rhombohedral B2NP [R3m, #160], +1% biaxial strain in the (0001) plane / GGA-PBE / a 2.943 Å / lattice constant c 14.44 Å / mass per unit volume 3.063 g/cc / mean nearest-neighbor separation 1.701 Å / shortest N–X distance (X in the first shell) 1.585 Å / maximum first-shell N–neighbour separation r_max 1.770 Å
In3Ga2AlP6 [P3m1] / GGA-PBEsol / calculated smallest direct gap 0.706 eV
MoReS2Se2 [Cm], -2.4% uniaxial strain along [010] / DFT-LDA (remark: doubtful: the cells may differ in a second way, such as a distortion that only some of them made, so their differences needn't come from the stated change) / N(E) within ~0.4 eV of EF 0.399 states/eV per atom
alpha-cristobalite-type CO2, at 9 GPa / PET-OMAD-S+D3(BJ) (machine-learned potential) / H − H(P6222) -286.2 meV/atom
Na3As-type Na3Sb, +0.75% biaxial strain in the (0001) plane / r²SCAN / lowest Γ-point phonon frequency excluding acoustic modes (imaginary reported as negative) 46.96 cm⁻¹
orthorhombic Cd2MgO3 [Cmc2_1, #36], on the lattice of MgZn2O3 / GGA-PBE / mean nearest-neighbor separation 1.979 Å / Cd-site bond length averaged over the 4 nearest neighbours 2.170 Å
wurtzite GaSb [P63mc] / GGA-PBEsol (remark: doubtful) / elastic stiffness coefficient c33 100.2 GPa / polycrystalline longitudinal sound velocity 3.866 km/s; vs experiment: GaSb (F-43m): longitudinal speed of sound 4.26 km/s (298 K)
orthorhombic MgO3Zn2 [Cmc2_1, #36], -3% biaxial strain in the (001) plane / GGA-PBE / atomic volume 11.9 Å³/atom
monoclinic CaCdMg2Te4 [Cm, #8] / GGA-PBEsol (remark: doubtful) / harmonic mean of the directional hole effective masses 0.612 m_e
rhombohedral Ga2InO6Sc [R3, #146], +3% biaxial strain in the (0001) plane / HSE / calculated E_gap 3.64 eV
trigonal Bi2SbTe3 [P-3m1, #164], -0.8% biaxial strain in the (0001) plane / GGA-PBEsol / N(E) within ~0.2 eV of EF 0.577 states/eV per atom / E_strain 0.688 meV/atom / average in-plane stress (tensile positive) -0.390 GPa
cubic AuCu2Sn [F-43m, #216] / GGA-PBE / mass per unit volume 11.07 g/cc / mean nearest-neighbor separation 2.784 Å / a 6.429 Å / Sn-site bond length averaged over the 8 nearest neighbours 2.784 Å